DFT results

crystal	case	functional	remark	NQCC C_Q for ¹⁷O [MHz]
a-InGaZnO₄ at a low density of 5.53 g/cm³	O atom (bonded to 1 In, 1 Ga and 1 Zn; 2.62 Å from the defect) at an O vacancy holding two H (charge 0; as two H on metals; the missing O was bonded to 2 In, 1 Ga and 1 Zn; nearest metals Ga at 1.7 Å, Zn at 2.1 Å, In at 2.5 Å, In at 2.8 Å and Ga at 2.9 Å)	LAK on r²SCAN geometries	such values missed their lab check; a learned potential made the glass	4.43